DFT results

rev-vdW-DF2 run on SiH2Cl_ad on the Si-terminated (112) facet of tetragonal WSi2 in the presence of 9.6 preadsorbed silicon atoms per nm², cell cross-section 1.24 nm^2 (remark: the surface itself rearranges) finished: shortest adsorbate-surface Si-Si bond length = 2.37 angstrom, intra-adsorbate Si–H bond length = 1.50 angstrom, intra-adsorbate Si–Cl bond length = 2.11 angstrom